First-principles data

When Ta [No. 225] is calculated with HSE06 (remark: doubtful: it includes the strain energy of another functional's geometry), the ΔE relative to Pm-3n is 243.6 meV/atom.